formula & case & method & remark & energy difference from the wurtzite phase, E − E_wurtzite [meV per formula unit] \\
\hline
Lu-doped layered hexagonal AlN (50% of cation sites, layers held flat) & fully relaxed Al₂₄Lu₂₄N₄₈ supercell, one special quasi-random structure & LDA & not checked against measurements & 77.5 \\
B3-type AlN with cation-site occupancies of 12.5% Zn and 12.5% Hf & fully relaxed Al₃₆Zn₆Hf₆N₄₈ supercell, one special quasi-random structure & r²SCAN & not checked against measurements & 27.8 \\
La-doped AlN in the planar-constrained layered hexagonal phase (8.33% overall cation substitution, dopants only in every other (0001) plane) & supercell of Al₄₄La₄N₄₈, σ_ij = 0 for all components & r²SCAN & not checked against measurements & 333.2 \\
Ga-substituted Zn₀.₆₇Mg₀.₃₃O in the rocksalt structure (cation-site occupancy: 12.5% Ga, 6.25% compensating vacancies) & fully relaxed Zn₂₃Mg₁₆Ga₆O₄₈ supercell, one special quasi-random structure & LDA & the same calculation in r2SCAN+rVV10 missed its lab check & -35.1 \\
rock salt-type Zn₀.₆₇Mg₀.₃₃O:Sr (8.33% of cations) & fully relaxed Zn₂₈Mg₁₆Sr₄O₄₈ supercell, one special quasi-random structure & LDA & the same calculation in r2SCAN+rVV10 missed its lab check & 59.1 \\
Be-doped layered hexagonal Zn₀.₆₇Mg₀.₃₃O (16.7% of cation sites, layers held flat) & fully relaxed Zn₂₄Mg₁₆Be₈O₄₈ supercell, one special quasi-random structure & r2SCAN+rVV10 & not checked against measurements & 98.9 \\
zinc blende AlN with Gd on 8.33% of the cation sites & stress-free, one quasi-random Al44Gd4N48 cell & PBEsol & not checked against measurements & 52.3 \\
Si-substituted Al₀.₇₅Sc₀.₂₅N in the rocksalt structure (cation-site occupancy: 12.5% Si, 4.17% compensating vacancies) & fully relaxed Al₂₈Sc₁₂Si₆N₄₈ supercell, one special quasi-random structure & HSE06 on r2SCAN+rVV10 geometries & the same calculation in r2SCAN+rVV10 missed its lab check & 204.3 \\
nonpolar layered hexagonal AlN in which the layers are held flat and scandium substitutes for 25% of the cations by filling neighboring basal layers in sequence & supercell of Al₃₆Sc₁₂N₄₈, σ_ij = 0 for all components & PBEsol & not checked against measurements & 92.8 \\
Y-doped layered hexagonal Al₀.₇₅Sc₀.₂₅N (2.08% of cation sites, layers held flat) & fully relaxed Al₃₅Sc₁₂YN₄₈ supercell, one special quasi-random structure & PBEsol & not checked against measurements & 79.8 \\
zinc blende AlN doped with 33.3% Sc on the cation sites & fully relaxed Al₃₂Sc₁₆N₄₈ supercell, one special quasi-random structure & LDA & not checked against measurements & 55.1 \\
Sc-doped layered hexagonal GaN (4.17% of cation sites, layers held flat) & fully relaxed Ga₄₆Sc₂N₄₈ supercell, one special quasi-random structure & LDA & not checked against measurements & 445.0 \\
cubic rock salt GaN:O (O on 6.25% of anion sites) with compensating cation vacancies on 2.08% of cation sites & supercell of Ga₄₇N₄₅O₃, σ_ij = 0 for all components & r2SCAN+rVV10 & this method missed its lab check & 830.2 \\
zinc blende Al₀.₆₇Sc₀.₃₃N doped with 4.17% B on the cation sites & fully relaxed Al₃₀Sc₁₆B₂N₄₈ supercell, one special quasi-random structure & LDA & not checked against measurements & 104.5 \\
(Zn, Si) co-doped layered hexagonal AlN with 12.5% Zn and 12.5% Si on the cation sites, layers held flat & fully relaxed Al₃₆Zn₆Si₆N₄₈ supercell, one special quasi-random structure & HSE06 on r2SCAN+rVV10 geometries & not checked against measurements & 284.2 \\
Ge-doped layered hexagonal Zn₀.₆₇Mg₀.₃₃O with charge-compensating cation vacancies (Ge on 2.08%, vacancies on 2.08% of cation sites), layers held flat & fully relaxed Zn₃₀Mg₁₆GeO₄₈ supercell, one special quasi-random structure & PBEsol & not checked against measurements & 35.7 \\